PBEsol predicts that RbBa2PCl2 in P-6m2, no. 187 has a lowest optical phonon at the zone centre (negative if imaginary) of 36.25 cm⁻¹ and a mean electronic relative permittivity of 4.740.

PBE+D3(BJ) predicts that ordered Na$_{0.5}$Li$_{0.5}$NbBr$_6$ in Pc, No. 7 has a lowest optical phonon at the zone centre (negative if imaginary) of 18.88 cm⁻¹.

PBEsol predicts that WGeSi in I4mm, No. 107 has a lowest optical phonon at the zone centre (negative if imaginary) of 185.6 cm⁻¹.

SevenNet-0 (machine-learned potential) predicts that Cu$_3$Co in Pm$\bar{3}$m, No. 221 has a lowest optical phonon at the zone centre (negative if imaginary) of 159.2 cm⁻¹.

PET-OMat-S (machine-learned potential) gives Ga2Al3P2As3 in Cm a lowest optical phonon at the zone centre (negative if imaginary) of 83.15 cm⁻¹.

PET-MAD-S 1.6 (machine-learned potential) predicts that ordered Sc$_{0.6}$In$_{0.4}$N in C2/m, No. 12 has a lowest optical phonon at the zone centre (negative if imaginary) of 133.4 cm⁻¹.

PET-OMAD-S (machine-learned potential) gives Mg2SnSiN4 in I-4 a lowest optical phonon at the zone centre (negative if imaginary) of 217.8 cm⁻¹.

PBE gives LaNO$_4$ in I4$_1$/amd, No. 141 a lowest optical phonon at the zone centre (negative if imaginary) of 94.19 cm⁻¹, a mean electronic relative permittivity of 3.810, a long-wavelength refractive index (mean over directions) of 1.952 and a birefringence (extraordinary less ordinary index) of 0.202.

LDA predicts that PbK$_2$PCl in Cmmm, No. 65 has a lowest optical phonon at the zone centre (negative if imaginary) of -140.4 cm⁻¹.

PBE predicts that Sn$_2$Mg$_2$As$_3$ in R3m, No. 160 has a lowest optical phonon at the zone centre (negative if imaginary) of 28.20 cm⁻¹.

PBEsol gives Ti$_3$SeS$_2$ in Cm, No. 8 a lowest optical phonon at the zone centre (negative if imaginary) of 163.1 cm⁻¹.

PBEsol predicts that Ca$_2$Si$_2$As$_3$Br$_3$ in Cm, No. 8 has a lowest optical phonon at the zone centre (negative if imaginary) of -57.06 cm⁻¹.